a Si dangling bond (backed by three O) with P in place of the Si near the interface of SiO2 on Si(001) (model 2) (2.6 Å into the amorphous SiO2 from interface 1) was studied in r2SCAN (remark: one site in one model; shallow levels aren't counted), where its charge state of lowest formation energy over the whole Si band gap equals 0.00 e.